orthorhombic Ga2ZrO5 (Cmcm)
functional: r²SCAN
crystallographic density D_x: 5.34 g/cc
energy above the convex hull of competing phases: 98 meV/atom
cohesive energy per atom: 5.81 eV atom⁻¹

orthorhombic Ho8Cu8HgPb7 (Fmm2)
functional: r²SCAN
remark: 4f levels left out
calculated E_gap: 0.00 eV